First-principles data

* Si: silicon with 2 C and 1 Ni added, and 1 Si removed, structure 9525a4: r2SCAN energy from the start -0.71 eV